DFT results

When the hexagonal Al5C3N(0001)/rhombohedral MoS2(0001) interface is calculated with r2SCAN+rVV10 with HSE06 band edges, the VBM of Al5C3N relative to MoS2 is 0.472 eV and the CBM of Al5C3N relative to MoS2 is 1.36 eV.
We ran r2SCAN+rVV10 with HSE06 band edges on the tetragonal AlInAs2(112) [zincblende (110)]/orthorhombic Ba2ZnAs2(110) interface and found that its VBM of AlInAs2 relative to Ba2ZnAs2 is -0.874 eV and its CBM of AlInAs2 relative to Ba2ZnAs2 is -0.592 eV.
We ran r2SCAN+rVV10 with HSE06 band edges on P63/mmc SrCuAs(10-10) on Fm-3m BaO(100) and found that its VBM of SrCuAs relative to BaO is 2.39 eV and its CBM of SrCuAs relative to BaO is -0.316 eV.
We ran r2SCAN+rVV10 with HSE06 band edges on the tetragonal ZnP2(001)/cubic InP(100) interface and found that its VBM of ZnP2 relative to InP is -0.0439 eV and its CBM of ZnP2 relative to InP is 0.699 eV.
When P-3m1 HfS2(0001) on P-3m1 CaCd2Sb2(0001) is calculated with r2SCAN+rVV10 with HSE06 band edges, the VBM of HfS2 relative to CaCd2Sb2 is -1.62 eV and the CBM of HfS2 relative to CaCd2Sb2 is -0.349 eV.
When the rhombohedral Bi2Se3(0001)/trigonal CaMg2N2(0001) interface is calculated with r2SCAN+rVV10 with HSE06 band edges, the VBM of Bi2Se3 relative to CaMg2N2 is -0.959 eV and the CBM of Bi2Se3 relative to CaMg2N2 is -4.04 eV.
When the cubic antiperovskite Sr3BiN(100)/orthorhombic Bi2TeO6(010) interface is calculated with r2SCAN+rVV10 with HSE06 band edges, the VBM of Sr3BiN relative to Bi2TeO6 is 2.59 eV and the CBM of Sr3BiN relative to Bi2TeO6 is 0.347 eV.
When the hexagonal BaAgP(0001)/tetragonal Sm2O2Te(101) interface, coincidence cell 3 is calculated with r2SCAN+rVV10 with HSE06 band edges (remark: 4f levels left out), the VBM of BaAgP relative to Sm2O2Te is 1.20 eV and the CBM of BaAgP relative to Sm2O2Te is -0.0929 eV.
We ran r2SCAN+rVV10 with HSE06 band edges on the zircon-type HfSiO4(101)/tetragonal MgF2(110) interface, coincidence cell 3 and found that its VBM of HfSiO4 relative to MgF2 is 3.19 eV and its CBM of HfSiO4 relative to MgF2 is 0.849 eV.
When the hexagonal MgTe(10-10)/orthorhombic Ag2BaSnSe4(001) interface is calculated with r2SCAN+rVV10 with HSE06 band edges, the VBM of MgTe relative to Ag2BaSnSe4 is -0.850 eV and the CBM of MgTe relative to Ag2BaSnSe4 is 1.39 eV.
When Fm-3m SrS(100) on F-43m CdSe(100) is calculated with r2SCAN+rVV10 with HSE06 band edges, the VBM of SrS relative to CdSe is -0.689 eV and the CBM of SrS relative to CdSe is 1.34 eV.
We ran r2SCAN+rVV10 with HSE06 band edges on the cubic VFeSb(100)/B1 MgO(100) interface and found that its VBM of VFeSb relative to MgO is 2.49 eV and its CBM of VFeSb relative to MgO is -2.75 eV.